Simulation summary

Formula & System & Functional & Q_Al (Bader, single atom at r = 2.6 Å from the defect centre) [e] & Q_O (Bader, single atom at r = 2.7 Å from the defect centre) [e] & Q_O (Bader, single atom at r = 2.8 Å from the defect centre) [e] & Q_Al (Bader, single atom at r = 2.9 Å from the defect centre) [e] & Q_O (Bader, single atom at r = 3.0 Å from the defect centre) [e] & Q_Al (Bader, single atom at r = 3.0 Å from the defect centre) [e] \\
\hline
corundum (alumina) & complex of the O self-interstitial and Al-site C, net charge -3 e & DFT-r2SCAN & 2.52 & -1.67 & -1.67 & 2.51 & -1.64 & 2.50 \\